First-principles data

LaPdGa (P-6m2) was studied in PET-OMAD-S (machine-learned potential) (remark: doubtful: it relaxed to a cell whose proportions differ from the given one's by over 8%), where its elastic stiffness constant C44 equals 17.57 GPa, its isotropic Poisson ratio (VRH) equals 0.417, its longitudinal wave speed cL in a polycrystal equals 3.361 km s⁻¹, its polycrystalline transverse sound velocity equals 1.268 km s⁻¹ and its Debye temperature derived from elastic moduli equals 153.6 K. Within PET-OMat-S (machine-learned potential), Al5N2P2As (#119) is found to have an elastic stiffness constant C44 of 67.65 GPa, an isotropic Poisson ratio (VRH) of 0.279, a calculated Vickers hardness (empirical relation) of 8.102 GPa, a longitudinal wave speed cL in a polycrystal of 7.613 km s⁻¹, a polycrystalline transverse sound velocity of 4.213 km s⁻¹ and a Debye temperature derived from elastic moduli of 549.3 K. MnNi5Pd2 (#139) was studied in PET-OMat-S (machine-learned potential), where its elastic stiffness constant C44 equals 109.9 GPa, its isotropic Poisson ratio (VRH) equals 0.308, its longitudinal wave speed cL in a polycrystal equals 5.392 km s⁻¹, its polycrystalline transverse sound velocity equals 2.838 km s⁻¹ and its Debye temperature derived from elastic moduli equals 410.0 K. Within PET-OMAD-S (machine-learned potential), Ti4SnC2Se (#187) is found to have an elastic stiffness constant C44 of 110.0 GPa, an isotropic Poisson ratio (VRH) of 0.222, a longitudinal wave speed cL in a polycrystal of 6.703 km s⁻¹, a polycrystalline transverse sound velocity of 4.006 km s⁻¹ and a Debye temperature derived from elastic moduli of 550.3 K. Within SOGGA, SrMg2La (#225) is found to have an elastic stiffness constant C44 of 29.99 GPa, an isotropic Poisson ratio (VRH) of 0.239, a longitudinal wave speed cL in a polycrystal of 3.872 km s⁻¹, a polycrystalline transverse sound velocity of 2.268 km s⁻¹ and a Debye temperature derived from elastic moduli of 235.2 K. ordered Cd0.75Zn0.25Se (#160) was studied in Stillinger-Weber (force field), where its elastic stiffness constant C44 equals 25.80 GPa, its isotropic Poisson ratio (VRH) equals 0.274, its longitudinal wave speed cL in a polycrystal equals 4.140 km s⁻¹, its polycrystalline transverse sound velocity equals 2.310 km s⁻¹ and its Debye temperature derived from elastic moduli equals 257.4 K. ErPt2Zn3 (#191) was studied in PET-OMat-S (machine-learned potential), where its elastic stiffness constant C44 equals 44.12 GPa, its isotropic Poisson ratio (VRH) equals 0.332, its longitudinal wave speed cL in a polycrystal equals 3.879 km s⁻¹, its polycrystalline transverse sound velocity equals 1.947 km s⁻¹ and its Debye temperature derived from elastic moduli equals 251.4 K. CsNa2NbO4 (#121) was studied in PET-MAD-S 1.6 (machine-learned potential), where its elastic stiffness constant C44 equals 12.61 GPa, its isotropic Poisson ratio (VRH) equals 0.320, its longitudinal wave speed cL in a polycrystal equals 4.118 km s⁻¹, its polycrystalline transverse sound velocity equals 2.120 km s⁻¹ and its Debye temperature derived from elastic moduli equals 270.8 K. Mo5Al2C3 (#166) was studied in PET-OMat-S (machine-learned potential), where its elastic stiffness constant C44 equals 117.0 GPa, its isotropic Poisson ratio (VRH) equals 0.279, its longitudinal wave speed cL in a polycrystal equals 6.722 km s⁻¹, its polycrystalline transverse sound velocity equals 3.721 km s⁻¹ and its Debye temperature derived from elastic moduli equals 527.5 K. Within PET-OMat-S (machine-learned potential), V5CoSi2 (#115) is found to have an elastic stiffness constant C44 of 84.77 GPa, an isotropic Poisson ratio (VRH) of 0.282, a longitudinal wave speed cL in a polycrystal of 7.225 km s⁻¹, a polycrystalline transverse sound velocity of 3.980 km s⁻¹ and a Debye temperature derived from elastic moduli of 568.1 K. SbBPAs (#160) was studied in PET-OMAD-S (machine-learned potential), where its elastic stiffness constant C44 equals 8.80 GPa and its isotropic Poisson ratio (VRH) equals 0.319. Hf3NbC2N2 (#166) was studied in PET-OMat-S (machine-learned potential), where its elastic stiffness constant C44 equals 174.7 GPa, its isotropic Poisson ratio (VRH) equals 0.251, its longitudinal wave speed cL in a polycrystal equals 6.204 km s⁻¹, its polycrystalline transverse sound velocity equals 3.579 km s⁻¹ and its Debye temperature derived from elastic moduli equals 519.2 K. Within SevenNet-l3i5 (machine-learned potential), PtRhNiAl3 (P4mm) is found to have an elastic stiffness constant C44 of 63.74 GPa, an isotropic Poisson ratio (VRH) of 0.423, a longitudinal wave speed cL in a polycrystal of 4.991 km s⁻¹, a polycrystalline transverse sound velocity of 1.821 km s⁻¹ and a Debye temperature derived from elastic moduli of 258.3 K. GeS2 (P3121) was studied in WC, where its elastic stiffness constant C44 equals 15.83 GPa. Within SevenNet-l3i5 (machine-learned potential), MoPd5 (#189) is found to have an elastic stiffness constant C44 of 40.29 GPa, an isotropic Poisson ratio (VRH) of 0.381, a longitudinal wave speed cL in a polycrystal of 4.535 km s⁻¹, a polycrystalline transverse sound velocity of 1.988 km s⁻¹ and a Debye temperature derived from elastic moduli of 269.6 K. Within PBEsol, NiGeO3 (R32) is found to have an elastic stiffness constant C44 of 97.00 GPa, a largest on-site spin moment of 1.551 Bohr magnetons, an isotropic Poisson ratio (VRH) of 0.300, a longitudinal wave speed cL in a polycrystal of 7.471 km s⁻¹, a polycrystalline transverse sound velocity of 3.991 km s⁻¹ and a Debye temperature derived from elastic moduli of 627.0 K.